Computed values

r2SCAN on HSE06 geometries predicts that Tc substituting for Si (Tc_Si) in quartz (silicon(IV) oxide) (No. 154) (charge -1, spin 2, about C2 symmetry, nucleus: Tc with 4 O at 1.93 to 1.97 Å, part of the defect and with the most spin) has a N↑ − N↓ in the atom's Voronoi cell of 3.222 electrons. r2SCAN+rVV10 gives HCOOH adsorbed on hydroxylated m-HfO2(001), 7.6 bridging OH nm⁻² (coverage 0.95 × 10¹⁴ cm⁻², molecular state) (remark: at best metastable, as a reacted form is lower in r2SCAN+rVV10) a d_min(O_ads-Hf_surf) of 2.32 angstrom, a shortest O-H···O hydrogen bond length, from the adsorbate's H to the acceptor of 1.50 angstrom, a largest-magnitude change in O-H bond length on adsorption (signed) of 0.072 angstrom, a largest-magnitude change in C-O bond length on adsorption (signed) of -0.056 angstrom and a largest-magnitude change in C-H bond length on adsorption (signed) of -0.003 angstrom. r2SCAN+rVV10 predicts that Ta(NtBu)(NEt2)3 adsorbed on bare rutile SnO2(110) (coverage 0.58 per nm², intact) (remark: the gap nearly closes, so it's sensitive to the cell and method) has a net Bader charge of the adsorbate of 1.09 e, a ΔE_vac on adsorption of -2.19 eV and an absolute value of the Hirshfeld magnetic moment on the adsorbate of 1.09 μ_B. ωB97M-V//r2SCAN+rVV10 predicts that the ligand transfer F* + SiCl3(CH3) → Cl* + SiFCl2(CH3), which hands Cl to a top Al atom (originally bonded to 2 O and 2 F) on fluorine-passivated α-Al2O3(0001) with 10.2 fluorine atoms per nm² (1.37 nm² slab cell) (remark: r2SCAN+rVV10 missed its lab check on barriers; the barrier may be largely the molecule's release from another site; the starting site has a lower form) has an E_a from the adsorbed state of 0.60 eV, an E_TS relative to the separated reactants of 0.04 eV and a barrier for the reverse step, starting from the adsorbed products of 0.65 eV. PBEsol on HSE06 geometries predicts that a Ga vacancy adjacent to S substituting for P (V_Ga–S_P) in zinc-blende gallium monophosphide (charge 0, spin 1, about C3v symmetry, nucleus: Ga with 4 P at 2.34 to 2.37 Å, 2.34 Å from the atom with the most spin, mean of 3 alike) (remark: the isotropic part lacks core polarization) has a ⁶⁹Ga isotropic hyperfine coupling of -13.4 MHz and a ⁶⁹Ga anisotropic hyperfine parameter b (A∥ = a + 2b) of 0.88 MHz. transition-state theory on rev-vdW-DF2//r2SCAN+rVV10 predicts that the reaction PH2C(CH3)3(g) → PHC(CH3)3* + H* (dissociative adsorption; PHC(CH3)3 goes to the Si rest atom and H to the Si adatom) at an adatom and the nearest rest atom (bare Si and bare Si) on clean Si(111)-(2×2) with adatoms (in-plane supercell area 1.54 nm²) (remark: r2SCAN+rVV10 missed its lab check on barriers; the path was followed in a higher electronic state; the surface has already gained unpaired spins) has a log10 k_ads→TS (k in s⁻¹) at 400 °C of 12.1, a log10 k_ads→TS (k in s⁻¹) at 600 °C of 12.3, a log10 k_ads→TS (k in s⁻¹) at 800 °C of 12.4 and a log10 k_ads→TS (k in s⁻¹) at 1000 °C of 12.5. HSE06 on r2SCAN geometries gives an O atom (bonded to 3 In and 1 Zn; 2.87 Å from the defect) at an O vacancy (charge +2; the missing O was bonded to 4 In; nearest metals In at 2.3 Å, In at 2.4 Å, In at 2.5 Å, In at 2.8 Å and Zn at 3.4 Å) in amorphous In-Zn-O with In:Zn = 2:1 (remark: such values missed their lab check; a learned potential made the glass) a ¹⁷O quadrupole coupling constant (C_Q) of -3.76 MHz. PBEsol on r2SCAN geometries gives Ti substituting for Hf (Ti_Hf) in hafnium(IV) carbide (No. 225) (rich limits from the elemental reference phases or the onset of spontaneous vacancy formation, neglecting secondary compound phases) (remark: not checked against measurements) a defect formation energy of dissolved Ti, Hf-rich chemical potentials, bulk Ti reference of -0.23 eV and a defect formation energy of dissolved Ti, C-rich chemical potentials, bulk Ti reference of -1.45 eV. r2SCAN with a full core hole predicts that an O atom (of a hydroxyl; neighbours Ga at 1.91 Å (which has 4 O), Zn at 2.19 Å (4 O), In at 2.37 Å (6 O); H at 0.989 Å; 0.99 Å from the defect) at interstitial H (charge +1; as a hydroxyl; nearest metals Ga at 2.3 Å, Zn at 2.3 Å, Ga at 2.4 Å, Ga at 2.5 Å and In at 2.8 Å) in amorphous In-Ga-Zn oxide (In:Ga:Zn = 1:4:1) (1 eV broadening, energy scale calibrated to ZnO's measured peak) (remark: such values missed their lab check; a learned potential made the glass) has an oxygen K-edge XAS onset (0.25 Mb cross-section threshold) of 533.95 eV, a centroid energy of the O K-edge absorption spectrum between 528 and 548 eV of 539.53 eV, a photon energy of the 1st of 3 absorption maxima at the oxygen K edge of 536.2 eV, an O K-edge XAS peak position (peak 2 of 3) of 537.6 eV and a position of the 3rd of 3 oxygen K-edge X-ray absorption peaks of 539.3 eV. DFT (PBEsol) gives Sc solute at the Σ9(221)[1-10] STGB in bcc Mo (Γ = 1/0.89 atoms/nm²) (remark: only its sign in r2SCAN was checked against measurements) an effect of solute on work of separation, per solute atom, Rice-Wang (positive = cohesion-enhancing, negative = embrittling), ground-state solute site on either fracture surface of -0.50 eV. r2SCAN+rVV10 gives the reaction Y(CH3)* + F* + Al(CH3)3(g) → Y(CH3)2* + AlF(CH3)2(g) at the added Y atom (originally bonded to 6 F) on YF3(010) with a single extra YF3 formula unit (1.66 nm² slab cell) (remark: not checked against measurements) a ΔE_rxn for the ligand-uptake step of 0.89 eV. PBEsol ΔSCF on r2SCAN+rVV10 geometries gives a Cl atom (bonded to Si; accepting an H bond from O) of intact adsorbed Si(nPr)Cl3 on (-111)-oriented monoclinic ZrO2 after surface hydroxylation (4.5 × 10¹⁴ OH/cm² in bridging sites) (at a coverage of 0.75/nm²) (remark: not checked against measurements; partly dissociated, with a bond stretched by over 18%; at best metastable, as a reacted form is lower; a bond of the surface opens) a Cl 2p3/2 core-level shift with respect to Cl bonded to Si in free Si(nPr)Cl3 of -3.04 eV.